Simulation summary

gas-phase TS for protolytic formation of TiF3I from TiF2I2 and HF with release of HI, S = 0 pathway
functional: ωB97X-D3(BJ)
H-I distance (forming bond): 1.81 Å
H-I Mayer bond order (forming bond): 0.58

prereaction adduct in the vapor-phase silylation MoI4 + SiH2Cl2 → Mo(SiHCl2)I3 + HI, 2S+1 = 3
functional: ωB97X-D3(BJ)
H-I distance (bond that the reaction forms): 3.40 Å
H-I Mayer bond order (bond that the reaction forms): 0.00

gas-phase TS for protolytic formation of HfBrI3 from HfI4 and HBr with release of HI, S = 0 pathway
functional: ωB97X-D3(BJ)
H-I distance (forming bond): 1.85 Å
H-I Mayer bond order (forming bond): 0.52